Crystal & Method & Remark & E$_{TS}$ − E$_{IS}$, with the adsorbed reactant as initial state [eV] \\
\hline
elementary step CH$_2$OH* + * → HCHO* + H* on NiSi$_2$(111) with Si termination & optB88-vdW//rev-vdW-DF2 & the same calculation in rev-vdW-DF2 missed its lab check & 0.92 \\